Calculated properties

| compound | space group | system | functional | remark | density of electronic states g(E) within roughly 0.2 eV on either side of the Fermi level [states/eV per atom] | degree of spin polarisation around EF [%] | maximum local spin moment [μB] |
|---|---|---|---|---|---|---|---|
| Fe3Al2 intermetallic | Fdd2 | (100)-oriented surface, 8.6 Å thin film | DFT-PBEsol | doubtful: the cells may differ in a second way, such as a distortion that only some of them made, so their differences needn't come from the stated change | 0.917 | -30.40 | 2.194 |